Simulation summary

compound; space group; functional; formation energy [eV/atom]
Nb3AlC2; P63/mmc; DFT-LDA; -0.6
SbTeSe4; P2/m; optB86b-vdW; -0.1
TaPt2Cu; Pmmn; r2SCAN meta-GGA; -0.6
Ba2Ta5O9; P4/mmm; r2SCAN meta-GGA; -2.8
Ag16CdBe7Ge8S32; I-4; r²SCANh; -0.5
Nb3Si2; P4/mbm; r²SCAN+rVV10; -0.7
Lu2ZrO5; Pnma; r2SCAN meta-GGA; -3.7
half-Heusler ZrRuSb; -; r2SCAN meta-GGA; -0.7
Mn2GaTaO6; R3; r²SCAN+U; -2.5
PbMgO3; R3c; r2SCAN meta-GGA; -1.8
Zr4Ni2N; Fd-3m; DFT (PBEsol); -0.9
RbCuThTe3; Cmcm; r²SCAN+rVV10; -1.2